First-principles data

crystal; symmetry; system; theory; A_iso(¹³C) [MHz]; dipolar ¹³C hyperfine coupling constant T (A∥ = a_iso + 2T) [MHz]; Voronoi spin population of the atom [electrons]
C; Fd-3m; Li on C's site, charge -1, spin 1, about Cs symmetry, nucleus: C with 3 C at 1.47 to 1.50 Å and 1 Li at 1.71 Å, 2.84 Å from the atom with the most spin; PBEsol on HSE06 geometries; 19.4; 13.6; 0.221
4H-carborundum; -; ruthenium incorporated on the silicon sublattice (Ru_Si), 4H polytype, charge -1, spin 1/2, on the hexagonal site of Si, about Cs symmetry, nucleus: C with 4 Si at 1.88 to 1.90 Å, 4.77 Å from the atom with the most spin, mean of 2 alike; PBEsol on HSE06 geometries; 21.2; 1.83; 0.020